Compound & Symmetry & Case & Method & Calculated minimum vertical band gap [eV] \\
\hline
HgMgS2 & P3m1 & -1% uniaxial strain along [0001] & PBE0@PBE & 2.366 \\